clean Ru(0001), surface Ru atom (bonded to 9 Ru, and to Co of the adsorbate; level with the adsorbate-free surface's top heavy atom; one of 3 alike) beside the adsorbed product of the step Co(C5H5)(CO)* → Co(C5H5)* + CO* (earlier: CoCp(CO)2 dissociates at its bond to CO), coverage 0.99 per nm² by r2SCAN ΔSCF on r2SCAN+rVV10 geometries (remark: its lab check passed, but had no case like this; not fully relaxed in its magnetic state; may be in another magnetic state; the product may have lower forms) -> BE(Ru 3d5/2) relative to the Fermi edge with single-line experimental calibration 279.79 eV, ΔBE(Ru 3d5/2) vs. the substrate peak -0.20 eV, Ru 3d5/2 CLS in the initial-state approximation, relative to the substrate peak -0.15 eV, final-state (screening) contribution to the Ru 3d5/2 binding energy shift from the substrate line -0.05 eV